Calculations on tetragonal Cr3MnGa2 (P4mm, no. 99) with MACE-MPA-0 (machine-learned potential) yield a lowest zone-center optical phonon frequency (negative if imaginary) of 111.8 cm^-1.

With Stillinger-Weber (force field), we obtain for Cd2HgS2Te (P3m1) a lowest zone-center optical phonon frequency (negative if imaginary) of 47.37 cm^-1.